When an O atom (bonded to 4 In; 3.19 Å from the defect) at an O vacancy holding one H (charge -1; as H on metal; the missing O was bonded to 4 In; nearest metals In at 1.7 Å, In at 2.3 Å, In at 2.4 Å, In at 2.7 Å and In at 3.2 Å) in amorphous In-Ga oxide (In:Ga = 3:1) is calculated with r²SCAN (remark: not checked against measurements; a learned potential made the glass; it may ionize in a larger cell; metals trap two of the electrons, and in HSE06 such forms are almost never as stable as charge +1; without the cell's charged background, about 0.2 eV higher per unit of positive charge; with the core hole its sign may differ), the initial-state O 1s binding-energy shift (relative to its element's mean in the defect-free film) is 0.06 eV and the initial-state O 1s binding-energy shift (relative to the same atom without the defect) is 0.06 eV.
When Cr substituting for Si at the Si core of an intrinsic (vacancy-type) Frank partial in SiC (space group No. 186) (4H, 1/4[0001] Burgers vector, ⟨11-20⟩ line, (0001) fault, lowest core configuration found, one defect per 12.3 Å of dislocation line) is calculated with r²SCAN (remark: not checked against measurements), the transition level above the bulk valence band (0/-1, at the core) is 1.19 eV and the transition level above the bulk valence band (0/-1, in the bulk) is 2.22 eV.